First-principles data

Sr<sub>2</sub>IrGe (R3m, rhombohedral), keeping the Sr<sub>2</sub>NiGe lattice / PBEsol / density of states within about 0.2 eV of the Fermi level 0.860 states/eV per atom / mean Fermi velocity 3.585 10⁵ m/s / Drude plasma energy (mean over directions) 4.043 eV / Drude plasma energy (in the basal plane) 4.679 eV / resistivity times mean free path, ρλ (mean over directions) 15.47 10⁻¹⁶ Ω m² / resistivity times mean free path, ρλ (in the basal plane) 11.95 10⁻¹⁶ Ω m²
Hf2VC2 (R-3m) / LDA / density of states within about 0.2 eV of the Fermi level 0.597 states/eV per atom
RhIn<sub>2</sub> (P4/mmm, tetragonal), keeping the CoIn<sub>2</sub> lattice / BEEF-vdW / density of states within about 0.2 eV of the Fermi level 0.471 states/eV per atom / mean Fermi velocity 7.439 10⁵ m/s
V<sub>2</sub>Co (I4/mcm, tetragonal) / PBEsol / density of states within about 0.2 eV of the Fermi level 1.108 states/eV per atom / shear modulus (Hill average) 71.32 GPa / Young's modulus (Hill average) 193.5 GPa / elastic constant C11 325.3 GPa / elastic constant C12 191.6 GPa / elastic constant C13 147.6 GPa
Zr<sub>2</sub>Cu<sub>3</sub>In<sub>2</sub> (R-3m, rhombohedral), keeping the Zr<sub>2</sub>Ir<sub>3</sub>In<sub>2</sub> lattice / LDA / density of states within about 0.2 eV of the Fermi level 0.679 states/eV per atom
NbNi<sub>5</sub> (F-43m, cubic), under an applied pressure of 4 GPa / LDA / density of states within about 0.2 eV of the Fermi level 0.724 states/eV per atom
RhAl<sub>6</sub>Ge<sub>2</sub> (P-62m, hexagonal) / OFR2 / density of states within about 0.2 eV of the Fermi level 0.190 states/eV per atom
LiBeAs (P-6m2, hexagonal) / PBEsol / density of states within about 0.2 eV of the Fermi level 0.259 states/eV per atom / mean Fermi velocity 9.136 10⁵ m/s
TiTa<sub>2</sub>Ru (F-43m, cubic), under an applied pressure of 9 GPa / AM05 / density of states within about 0.2 eV of the Fermi level 0.958 states/eV per atom / mean Fermi velocity 4.711 10⁵ m/s
Mo<sub>5</sub>W<sub>3</sub> (P4/mmm, tetragonal) / HSE12 / density of states within about 0.2 eV of the Fermi level 0.356 states/eV per atom
Sc<sub>2</sub>Cu<sub>3</sub>Ga (R-3m, rhombohedral) / HSE06 / density of states within about 0.2 eV of the Fermi level 0.458 states/eV per atom
NbIrCo<sub>2</sub> (P4/mmm, tetragonal), under biaxial strain of -1.6% in the (110) plane / PBEsol / density of states within about 0.2 eV of the Fermi level 0.820 states/eV per atom / mean Fermi velocity 3.231 10⁵ m/s / Drude plasma energy (mean over directions) 4.834 eV / resistivity times mean free path, ρλ (mean over directions) 9.142 10⁻¹⁶ Ω m² / energy relative to the unstrained cell 12.17 meV/atom / mean in-plane stress, positive in tension -9.698 GPa
MgScAuCu (F-43m) / HSE06 / density of states within about 0.2 eV of the Fermi level 0.481 states/eV per atom / mean Fermi velocity 7.031 10⁵ m/s
Ge<sub>8</sub>SiC (Imm2, orthorhombic), under biaxial strain of -3.6% in the (001) plane / mBEEF / density of states within about 0.2 eV of the Fermi level 0.042 states/eV per atom
VZrPtS6 (P3m1), on the lattice of HfZrPtS6 / PBEsol / density of states within about 0.2 eV of the Fermi level 0.392 states/eV per atom / spin polarisation near the Fermi level 77.63 % / largest spin moment on one atom 1.660 μB
Ta<sub>2</sub>Co (I4/mcm, tetragonal), under biaxial strain of -1% in the (110) plane / r2SCAN (remark: doubtful: the average over energy may be far from the value at the Fermi level itself, and can even change the other way) / density of states within about 0.2 eV of the Fermi level 0.815 states/eV per atom